Simulation summary

Crystal & Case & Functional & Remark & Oxygen-17 quadrupolar coupling C_Q [MHz] & Quadrupolar asymmetry \\
\hline
a-InGaZnO4 (cooling rate 3 K/ps) & O atom (bonded to 2 Ga and 1 Zn; 2.78 Å from the defect) at an O vacancy holding one H (charge +1; as H on metal; the missing O was bonded to 2 Ga and 2 Zn; nearest metals Zn at 1.6 Å, Zn at 2.2 Å, Ga at 2.3 Å, Ga at 2.6 Å and Ga at 3.5 Å) & r2SCAN & such values missed their lab check; a learned potential made the glass & 4.75 & 0.63 \\